Calculated properties

crystal  symmetry  case  functional  remark  result  expt.
rhombohedral Ba3ZnO4  R-3c  -  r2SCAN+rVV10  -  mean atomic volume 18.4 Å³/atom  -
monoclinic SbB3O6  C2  wavelength: 546  HSE06 with independent particles, at 546 nm  -  HSE06 refractive index at 546 nm (for photon energies below the direct gap) 1.81; refractive-index anisotropy Δn at 546 nm from the HSE06 electronic structure (when below the direct energy gap) 0.160  -
monoclinic FeRh6In3 (010) surface  P2_1/m  -  RPBE  on (010), C next to Rh, O to Fe and Rh  RPBE energy barrier for dissociative chemisorption of CO2(g) 0.786 eV; E_TS for CO2 dissociation in RPBE 0.79 eV  -
CrZn16Sn15Sb16As16  P1  -  r2SCAN+rVV10  -  maximum local magnetic moment 2.97 μB; net magnetization 0.00 T; energy of the lowest non-ferromagnetic order relative to the ferromagnetic state -15 meV per magnetic atom  -
cubic Ti2TcFe  Fm-3m  -  DFT-r2SCAN  -  maximum local magnetic moment 1.39 μB; net magnetization 0.10 T; spin polarization ratio at the Fermi energy (absolute value) 40 %; energy of the lowest non-ferromagnetic order relative to the ferromagnetic state 54 meV per magnetic atom  -
defect chalcopyrite HgGa2S4  I-4  -  DFT-HSE06  -  calculated band gap E_g 2.70 eV  band gap 2.84 eV (300 K, same data interpreted as direct gap, unpolarized, optical measurements)
tetragonal Y2AlH2 (102) surface  I4/mmm  -  DFT-r2SCAN  -  E_vac − E_F 3.46 eV  -
rhombohedral Ti2AsTe2  R-3m  -  DFT-r2SCAN  -  bulk modulus 32 GPa  -
In4SbS3  I4/mmm  -  r2SCAN+rVV10  -  modulus of elasticity in shear 27 GPa; Young's modulus (Y) 71 GPa  -
BiSc15Mo8O48  Fmm2  -  HSEsol  -  calculated band gap with SOC 2.48 eV; ρ_calc 4.84 g/cm3; E_compound − E_competing phases 70 meV/atom  -
trigonal LiInS2  P3m1  -  DFT-r2SCAN  -  hydrogenic acceptor binding energy 124.6 meV; effective acceptor Bohr radius a_A 4.4 angstrom; ionisation energy of a hydrogen-like donor 78.2 meV; effective Bohr radius of a hydrogenic donor 7.1 angstrom; total (electronic + ionic) dielectric constant ε_0 for screening of a point charge 13.5  -
cubic SrTiO3  Pm-3m  interstitial Ni  the study of a defect (r2SCAN, against HSE06's band edges, with one trapped carrier's self-interaction removed)  -  defect formation enthalpy at mid-gap E_F under the growth conditions most favourable to the defect 1.38 eV; formation energy of the interstitial with the Fermi level at midgap, referenced to the pure element 1.38 eV  -